An O atom (bonded to 3 In and 1 Ga; 3.51 Å from the defect) at an O vacancy with one H 3.3 Å away (charge -1; as H on metal; the missing O was bonded to 2 In and 2 Zn; the metals nearest to the vacant site are In at 1.6 Å, Zn at 1.8 Å, Zn at 2.0 Å, Zn at 2.3 Å and Zn at 3.6 Å) in amorphous mixed oxide of indium, gallium and zinc in the atomic proportions 5:1:6 was studied in DFT-r2SCAN (remark: such values missed their lab check; a learned potential made the glass; it may ionize in a larger cell; metals trap two of the electrons, and in HSE06 such forms are almost never as stable as charge +1), where its nuclear quadrupole coupling constant C_Q of ¹⁷O equals 2.15 MHz and its quadrupolar asymmetry parameter η$_{Q}$ equals 0.74.
Within CCSD(T)//ωB97X-D3(BJ), the gas-phase ion-pair formation e⁻ + W(NMe2) → W⁻ + NMe2⁺ (rearranged) + e⁻ (remark: not checked against measurements) is found to have a thermochemical reaction threshold ΔE(0 K) of 8.21 eV.
Within DD-PBE0 on HSE06 geometries, Ta on Si's site in 4H-SiC (space group P63mc) (4H polytype, charge -1, spin 1, on the quasi-cubic site of Si, about C3v symmetry, nucleus: Ta with 5 C at 2.07 to 2.77 Å, part of the defect and with the most spin) (remark: transition-metal guests' couplings missed their lab check; much of the isotropic part may be the PAW potential's error; the PAW potential made test molecules' isotropic parts too large; the orbital term is left out, and may be large; the isotropic part lacks core polarization) is found to have a ¹⁸¹Ta isotropic hyperfine constant a of -223 MHz.
Within HSE06 on r2SCAN geometries, an O atom (bonded to 3 In and 1 Ga; to 3 In and 1 Zn without the defect; 2.94 Å from the defect) at interstitial H (charge -1; as a hydroxyl; nearest metals In at 2.3 Å, Zn at 2.3 Å, Zn at 2.6 Å, In at 2.7 Å and In at 2.8 Å) in amorphous mixed oxide of indium, gallium and zinc in the atomic proportions 3:1:1 (remark: such values missed their lab check; a learned potential made the glass; it may ionize in a larger cell; metals trap two of the electrons, and in HSE06 such forms are almost never as stable as charge +1) is found to have a nuclear quadrupole coupling constant C_Q of ¹⁷O of -3.40 MHz.
A Ga atom (bonded to 5 O at 1.82 to 2.20 Å) in amorphous Ga-Zn-O with Ga:Zn = 5:1 (defect-free, quenched sample 4) was studied in LAK on r2SCAN geometries (remark: such values missed their lab check; a learned potential made the glass), where its C_Q (e²qQ/h) of ⁷¹Ga equals 24.3 MHz.
Within a mean-field microkinetic model on optB88-vdW//rev-vdW-DF2 (worse than guessing on published processes), thermal ALD of Ir on Ir(111) from Ir(CH2CHCH2)(CO)3, then H2O2 (doses: 10 Pa for 2 s then 100 Pa for 10 s, with 5 s purges) (remark: this model missed its lab check; the model has no sink for the precursor's carbon, so any that stays limits growth; near this end, growth that counts as self-limited may still rise with the dose) is found to have a lower limit of the ALD temperature window (scanned from 50 to 400 °C) of 200 °C.
a near-interface Si dangling bond with one Ge and two Si back-bonds at SiO$_{2}$-covered Si$_{0.75}$Ge$_{0.25}$(110) strained to Si (0.8 Å into the Si0.75Ge0.25 from interface 2, total charge +1, reaction: Si-H + H on an anion → bare Si + H2) was studied in DFT-r2SCAN (remark: one path at one site in one model; the H2 is bound to the site; the same calculation in HSE06 missed its lab check), where its energy of the transition structure minus the summed energies of a lone neutral dangling bond, a gas-phase H$_{2}$ molecule and a hole at the Si$_{0.75}$Ge$_{0.25}$ VB maximum equals 0.56 eV and its FS energy vs. bare neutral DB, H$_{2}$(g) and a hole at the Si$_{0.75}$Ge$_{0.25}$ VB edge equals 0.39 eV.
Within DFT-r2SCAN, an In atom (bonded to 5 O; 3.14 Å from the defect) at interstitial H (charge +1; as a hydroxyl; nearest metals In at 2.7 Å, In at 2.7 Å, In at 2.9 Å, Zn at 3.1 Å and In at 3.1 Å) in amorphous mixed oxide of indium, gallium and zinc in the atomic proportions 10:1:1 (remark: not checked against measurements; a learned potential made the glass; without the cell's charged background, about 0.2 eV higher per unit of positive charge; with the core hole its sign may differ) is found to have an initial-state indium 1s core-electron binding energy minus its mean value in the film without defects of -0.13 eV and an initial-state ΔBE(In 1s) vs. the same atom without the defect of -0.10 eV.